Computed values

DFT-HSE06 run on beta-Si3N4 [P63/m], interstitial Ti, net spin 2 μB at charge 0 and 1 μB at charge -1, in a metastable form at charge 0 (remark: one charge is never the lowest (negative U); such barriers missed their lab check, and real ones can be far lower) finished: electron capture barrier Eb (classical, CCD, initial charge state q = 0) = 1.33 eV, nonradiative electron capture barrier in the Marcus approximation, charge state 0 before capture = 0.37 eV, Marcus barrier height for hole trapping at the defect with charge -1 = 2.03 eV
DD-r2SCAN run on diamond cubic Si [Fd-3m], Au on Si's site next to Sb on Si's site, net spin 2 μB at charge 0 and 1 μB at charge -1 (remark: the spin is unsure; from an extrapolated curve; such barriers missed their lab check, and real ones can be far lower) finished: electron capture barrier Eb (classical, CCD, initial charge state q = 0) = 0.11 eV, classical hole capture barrier at charge -1 from the configuration coordinate diagram = 0.60 eV
HISS run on monoclinic hafnia, Au atom occupying a Hf lattice site, net spin 1 μB at charge +2 and 0 μB at charge +1 (remark: the host also self-traps holes; such barriers missed their lab check, and real ones can be far lower) finished: classical hole capture barrier at charge +1 from the configuration coordinate diagram = 0.06 eV, Marcus barrier height for hole trapping at the defect with charge +1 = 0.06 eV
HISS run on monoclinic gallium(III) oxide, N atom occupying an O lattice site, on the O site with 4 Ga neighbours at a mean 2.01 Å, net spin 1 μB at charge 0 and 0 μB at charge -1, in a metastable form at charge 0 (remark: such barriers missed their lab check, and real ones can be far lower) finished: electron capture barrier Eb (classical, CCD, initial charge state q = 0) = 0.24 eV, nonradiative electron capture barrier in the Marcus approximation, charge state 0 before capture = 0.28 eV
HISS run on IGZO [P2/m, No. 10], oxygen divacancy, with its cations ordered, on the O site with 1 Ga + 3 In neighbours at a mean 2.15 Å and the O site with 1 Ga + 3 In neighbours at a mean 2.15 Å, net spin 1 μB at charge +3 and 0 μB at charge +2 (remark: one charge is never the lowest (negative U); an unsure charge correction; from an extrapolated curve; such barriers missed their lab check, and real ones can be far lower) finished: electron capture barrier Eb (classical, CCD, initial charge state q = +3) = 0.29 eV
HISS run on wurtzite GaN [P63mc], Li on Ga's site next to a vacancy of N, net spin 0 μB at charge +1 and 1 μB at charge 0 (remark: one charge is never the lowest (negative U); from an extrapolated curve; such barriers missed their lab check, and real ones can be far lower) finished: electron capture barrier Eb (classical, CCD, initial charge state q = +1) = 0.30 eV
DFT-r2SCAN run on alpha-quartz SiO2 [P3221], Hf on Si's site next to a vacancy of O, net spin 1 μB at charge +1 and 0 μB at charge 0 (remark: one charge is never the lowest (negative U); from an extrapolated curve; such barriers missed their lab check, and real ones can be far lower) finished: electron capture barrier Eb (classical, CCD, initial charge state q = +1) = 1.85 eV
HISS run on 4H-silicon carbide, S atom occupying a Si lattice site, on the quasi-cubic site of Si, net spin 0 μB at charge 0 and 1 μB at charge -1, in a metastable form at charge 0 (remark: such barriers missed their lab check, and real ones can be far lower) finished: electron capture barrier Eb (classical, CCD, initial charge state q = 0) = 0.01 eV, nonradiative electron capture barrier in the Marcus approximation, charge state 0 before capture = 0.02 eV
DFT-HSE06 run on monoclinic ZrO2 [P21/c], Co on Zr's site, net spin 5 μB at charge +2 and 4 μB at charge +1 (remark: the same atoms are lower as another defect; the spin is unsure; the host also self-traps holes; such barriers missed their lab check, and real ones can be far lower) finished: classical hole capture barrier at charge +1 from the configuration coordinate diagram = 0.10 eV